PBEsol run on KNaS2O5 (P21/m) finished: cell volume per atom = 18.1 Å3/atom
PET-OMAD-S (machine-learned potential) run on TaNbCu3Ru3 (P4mm) finished: cell volume per atom = 13.7 Å3/atom